formula	symmetry	system	method	theoretical smallest direct gap [eV]
Sc$_2$InN$_3$	P-3m1, no. 164	-0.5% uniaxial strain along [0001]	evGW0@PBEsol	3.477